Calculated properties

Compound & Space group & Case & lab value & Method & Remark & Result \\
\hline
Fe4GeHgMn2 & No. 166 & - & - & DFT-LDA & not the ground state; doubtful & formation energy 0.13 eV per atom \\
Cl5Hf2SiSr2 & No. 71 & -0.5% biaxial strain in the (010) plane & - & MACE-MPA-0 (machine-learned potential) & - & energy relative to the unstrained cell 0.313 meV/atom; mean in-plane stress, positive in tension -0.406 GPa \\
zinc blende GeSi & No. 216 & - & - & DFT (PBE) & - & shear modulus (Hill average) 55.32 GPa; Young's modulus (Hill average) 133.1 GPa; energy relative to the Pmc21 structure 9.24 meV/atom \\
P2S3Y4 & No. 187 & - & - & DFT (PBE) & - & volume 24.8 Å³ per atom \\
CdGeO4Zn & No. 74 & - & - & DFT (PBEsol) & - & formation energy -1.49 eV per atom \\
Ga4SSe3 & No. 156 & +2% uniaxial strain along [1-100], other dimensions held & - & HSE06@PBE & - & calculated band gap 1.42 eV \\
PbHgSSe & Pmm2 & at 1.5 GPa & - & SCAN & - & calculated band gap 0.00 eV \\
S2Se4Ti2V & No. 12 & - & - & PBE+D3(BJ) & - & volume 19.0 Å³ per atom \\
AlB2GaSb4 & No. 25 & - & - & rev-vdW-DF2 & - & formation energy 0.64 eV per atom \\
LiNbO3-type MgO3Ti & No. 161 & - & - & MACE-MPA-0 (machine-learned potential) & - & lowest optical phonon at the zone centre (negative if imaginary) 227.1 cm⁻¹ \\
rock-salt CdS & Fm-3m & - & CdS (P63mc): band gap 2.42 eV (bulk) & HSE03 & - & calculated smallest direct gap 2.771 eV \\
BeZn3S4 & P3m1 & -1% biaxial strain in the (11-20) plane & - & r2SCAN meta-GGA & - & strain normal to the (11-20) plane 0.805 % \\
CrNbC2 & R-3m & - & - & revPBE & - & magnetic moment 0.43 μB per atom \\
Ga3N6Sc2Y & No. 156 & at 9 GPa & - & DFT (PBEsol) & - & electron effective mass 0.39 electron masses \\
HfNbO8Ti2 & No. 115 & - & - & DFT-LDA & doubtful: it includes the strain energy of another functional's geometry & formation energy -3.41 eV per atom \\
CoMgO2 & No. 31 & - & - & DFT (PBEsol) & - & largest spin moment on one atom 2.350 μB \\
Pb2STe & No. 12 & +3% uniaxial strain along [001] & - & DFT (PBEsol) & doubtful: the gap is so narrow that the bands may be inverted & hole mass (harmonic mean over directions) 0.125 m_e \\
HfWTi2O8 & Cm & +1.5% uniaxial strain along [010] & - & DFT-LDA & - & volume 12.4 Å³ per atom \\
P2PbSi & No. 160 & at 1 GPa & - & HSE06 hybrid DFT & doubtful: the step to a band edge, which was taken from another method's bands, may not hold here & calculated band gap 0.58 eV \\
HfS2Se2Zr & - & freestanding sheet, -0.75% biaxial strain in its plane & - & DFT (PBEsol) & - & calculated band gap 0.53 eV \\
GeO8Si3 & No. 5 & - & - & rigid-ion Morse (force field) & - & volume 14.5 Å³ per atom \\
Al2Cd & No. 139 & - & - & rev-vdW-DF2 & doubtful & density of states within about 0.2 eV of the Fermi level 0.369 states/eV per atom \\
C5Si4Zr & No. 160 & - & - & PET-OMat-S (machine-learned potential) & - & formation energy -0.10 eV per atom \\
HfO8SiZr2 & No. 115 & on the lattice of HfZr2TiO8 & - & DFT (PBE) & - & electron effective mass 0.37 electron masses \\